First-principles data

1. bare NiSi(010), in the setting Pnma, whose b is the shortest axis, surface Ni atom (bonded to 5 Si, and to I of the adsorbate; level with the adsorbate-free surface's top heavy atom) beside intact adsorbed SiI4, coverage 0.89 per nm²: PBEsol ΔSCF on r2SCAN+rVV10 geometries (remark: its lab check passed, but had no case like this; the thin slab distorts; the surface is metastable, as it has a lower form; partly dissociated, with a bond stretched by over 18%; its calibration, in a metal, may not carry over; at best metastable, as a reacted form is lower) Ni 2p3/2 core-level binding energy relative to E_F (calibrated against one experimental peak) 852.77 eV